First-principles data

Task: estimate the PBEsol + defect scattering theory result for Cl on Al's site in Al3Li in Pm-3m (remark: not checked against measurements).
Answer: Δρ$_{0}$/c in the dilute limit 11.8 μΩ cm per at.%

Q: What does PBEsol + Landauer transport give for a junction of two fcc Rh(111) electrodes with 3.6 B atoms per nm² between them (stack given from the bottom upwards, close-packed rows parallel, two leads in alignment) (remark: the same calculation in r2SCAN missed its lab check on sharp joins of pure metals; an idealized interface)?
A: The specific resistance is 0.127 fΩ m², the R̄ is 21.6 % and the Landauer–Büttiker conductance per unit area is 1.699 ×10¹⁵ S/m².

Q: What does PBEsol on r2SCAN geometries give for Ti migration by the vacancy mechanism in ZrN in Fm-3m (on Zr's site, paired with a vacancy of Zr, rich limits set by the pure elements or spontaneous vacancies, ignoring other compounds) (remark: the same calculation in r2SCAN missed its lab check; diffusion in real samples may be far faster)?
A: The activation energy of diffusion with equilibrium vacancies, Zr-rich is 7.01 eV and the activation energy of diffusion with equilibrium vacancies, N-rich is 4.03 eV.

Task: estimate the CCSD(T) with measured sublimation enthalpies result for the reaction Ir(MeCp)(cod)(g) + 5 HCHO(g) → Ir(s) + 19/6 cyclo[C(CH2)CHCHCHCH](g) + 5 H2O(g) (cod: 1,5-cyclooctadiene).
Answer: 298 K reaction enthalpy -1.33 eV